At the DFT (r2SCAN) level, TiTa2Mo in Immm, No. 71 shows a formation enthalpy of -0.07 eV per atom.

According to hybrid DFT (HSE06), CuMg2GaS4 in Pmn21 has a formation enthalpy of -1.14 eV per atom.

According to DFT (r2SCAN), CeGeSi in I4_1md, No. 109 has a formation enthalpy of -0.64 eV per atom.

At the DFT (r2SCAN) level, TbNbRu2 in P4/mmm, No. 123 shows a formation enthalpy of -0.38 eV per atom.

According to DFT (r2SCAN), Mg4Ga2N in I41/amd has a formation enthalpy of -0.45 eV per atom.

According to optB86b-vdW, Ta8Ir in R-3 has a formation enthalpy of -0.19 eV per atom.

According to DFT (r2SCAN), BiNiO(AsO4) in P-1, No. 2 has a formation enthalpy of -1.37 eV per atom.

At the DFT (r2SCAN) level, Y2HfN3 in P-3m1, No. 164 shows a formation enthalpy of -1.97 eV per atom.

At the DFT (r2SCAN) level, A15 V3As in Pm-3n shows a formation enthalpy of -0.53 eV per atom.

At the DFT (r2SCAN) level, La3AlO6 in Cmc2_1, No. 36 shows a formation enthalpy of -3.63 eV per atom.

According to hybrid DFT (HSE06), double perovskite Sr2NdBiO6 has a formation enthalpy of -2.39 eV per atom.

At the DFT (r2SCAN) level, Ru4Rh5 in R-3m, No. 166 shows a formation enthalpy of 0.00 eV per atom.

According to DFT (r2SCAN), Na2CdGeO4 in I-4 has a formation enthalpy of -1.76 eV per atom.

According to DFT (r2SCAN), AgSnF6 in P-1 has a formation enthalpy of -2.17 eV per atom.

At the r2SCANh level, Ag2CdSiTeSe3 in Cm, No. 8 shows a formation enthalpy of -0.42 eV per atom.

According to optB86b-vdW, Y2ScGe2 in P4/mbm has a formation enthalpy of -0.90 eV per atom.